Simulation summary

(0 0 1)-oriented Hf₂Pt₃ surface (I4/mmm, No. 139), 7.3 Å film / N12 (remark: doubtful) / density of states within about 0.2 eV of the Fermi level 0.848 states/eV per atom
Ag3Al (C2/c) / HSEsol / density of states within about 0.2 eV of the Fermi level 0.229 states/eV per atom
(0 0 1)-oriented Sc₃GeTe₂ surface (Fddd, No. 70), 12.0 Å film / HISS / density of states within about 0.2 eV of the Fermi level 0.478 states/eV per atom
Co, (0001) thin film, about 15 Å thick, with Fe for the outermost Co / PBEsol / density of states within about 0.2 eV of the Fermi level 0.908 states/eV per atom / spin polarisation near the Fermi level -62.84 % / largest spin moment on one atom 2.885 μB
(1 1 0)-oriented V₄WRu surface (P4/mmm, No. 123), 8.4 Å film / HSE06 / density of states within about 0.2 eV of the Fermi level 0.673 states/eV per atom
(10-10)-oriented Mg₂Ir₃Sb surface (P-3m1, No. 164), 7.7 Å film / r²SCAN+SOC / density of states within about 0.2 eV of the Fermi level 0.636 states/eV per atom
SrNiSi2 (R3m), (11-20) surface, 9.7 Å film / PBEsol (remark: doubtful) / density of states within about 0.2 eV of the Fermi level 0.502 states/eV per atom
(0 1 0)-oriented CoPt₅ surface (Cmmm, No. 65), 11.6 Å film / r2SCAN / density of states within about 0.2 eV of the Fermi level 0.983 states/eV per atom / spin polarisation near the Fermi level -11.35 % / largest spin moment on one atom 2.340 μB
triclinic IrTe2 (P-1), (001) surface, 8.5 Å film / optB88-vdW / density of states within about 0.2 eV of the Fermi level 0.730 states/eV per atom
Zr₄Ag (I4/m, No. 87) / BEEF-vdW / density of states within about 0.2 eV of the Fermi level 1.070 states/eV per atom
CaLaPd4Ge2 (P-6m2), (11-20) surface, 8.7 Å film / r2SCAN / density of states within about 0.2 eV of the Fermi level 0.671 states/eV per atom
(11-20)-oriented RhCo surface (P-3m1, No. 164), 7.8 Å film / HSE06 / density of states within about 0.2 eV of the Fermi level 0.402 states/eV per atom / spin polarisation near the Fermi level -46.34 % / largest spin moment on one atom 2.305 μB
(10-11)-oriented Nb₇Ir₆ surface (R-3m, No. 166), 4.5 Å film / LDA / density of states within about 0.2 eV of the Fermi level 1.456 states/eV per atom
(1 1 0)-oriented Sc₂TiZn₃ surface (P4/mmm, No. 123), 13.7 Å film / HSE06 / density of states within about 0.2 eV of the Fermi level 0.725 states/eV per atom
Hf3SiC (Cmcm), (110) surface, 13.0 Å film / r2SCAN / density of states within about 0.2 eV of the Fermi level 0.517 states/eV per atom
(1 0 1)-oriented TaV₂Mn₃ surface (P4/mmm, No. 123), 8.3 Å film / r²SCAN+rVV10 / density of states within about 0.2 eV of the Fermi level 0.789 states/eV per atom